DFT results

r²SCAN+rVV10 predicts that the reaction Nb-O + NH3 → Nb-NH2 + H-O of one molecule with one Nb-O bond in amorphous-phase Nb$_{2}$O$_{5}$ (in the product, at one 1.86 Å Nb–O bond picked for a low product, with the attacked Nb bonded to 5 O, and the leaving O to 2 Nb at 110° to the bond) (remark: a learned potential made the glass; other bonds change too; the attacked bond doesn't fully break) has a distance between the attacked Nb and the leaving O of 2.10 Å, a Nb(attacked)–N(molecule) distance of 2.15 Å, a d(N_molecule–H_transferred) of 3.52 Å and a distance d(O–H) between the leaving and transferred atoms of 0.97 Å.